Formula  Symmetry  System  Method  Remark  Isotropic component of the ¹⁷⁷Hf hyperfine tensor [MHz]  ¹⁷⁷Hf anisotropic hyperfine parameter b (A∥ = a + 2b) [MHz]
HZO (HfZrO$_{4}$)  Pc  W$_\text{Hf}$–V$_\text{Hf}$ complex, polar orthorhombic phase, Hf and Zr in alternate (001) planes, charge -3, spin 1/2, about C1 symmetry, nucleus: Hf with 7 O at 2.07 to 2.21 Å, 3.75 Å from the atom with the most spin  r²SCAN on HSE06 geometries  hardly checked against measurements for such a metal; the isotropic part lacks core polarization  2.62  0.27
hafnium oxide (HfO$_{2}$)  Pca2$_{1}$  Sr$_\text{Hf}$, charge -1, spin 1/2, about C1 symmetry, nucleus: Hf with 7 O at 2.01 to 2.32 Å, 2.08 Å from the atom with the most spin  HSE  this charge is never the stable one; the electron may be partly the host's own; the isotropic part lacks core polarization  -24.4  -0.96
low quartz (silica)  -  Hf$_\text{Si}$–Cu$_\text{i}$ complex, charge +2, spin 1/2, about C1 symmetry, nucleus: Hf with 4 O at 1.88 to 2.02 Å, part of the defect, 2.97 Å from the atom with the most spin  r²SCAN on HSE06 geometries  hardly checked against measurements for such a metal; the isotropic part lacks core polarization  -8.22  0.58
zircon-type hafnium silicate  -  Al$_\text{Si}$–V$_\text{O}$ complex, charge 0, spin 1/2, about Cs symmetry, nucleus: Hf with 7 O at 2.05 to 2.24 Å, 3.64 Å from the atom with the most spin  HSE  the isotropic part lacks core polarization  76.2  8.99
α-alumina  R$\bar{3}$c  Hf$_\text{Al}$–Zr$_\text{Al}$ complex, charge -1, spin 1/2, about C1 symmetry, nucleus: Hf with 6 O at 2.06 to 2.21 Å, part of the defect, 2.56 Å from the atom with the most spin  r²SCAN on HSE06 geometries  hardly checked against measurements for such a metal; the orbital term is left out, and may be large; the isotropic part lacks core polarization  11.5  -6.50
wurtzite AlN  P63mc  Hf on Al's site next to Si on Al's site, charge -1, spin 1/2, about Cs symmetry, nucleus: Hf with 5 N at 2.00 to 2.93 Å and 1 Si at 2.58 Å, part of the defect and with the most spin  DD-PBE0 on HSE06 geometries  hardly checked against measurements for such a metal; the orbital term is left out, and may be large; the isotropic part lacks core polarization  -14.4  -8.82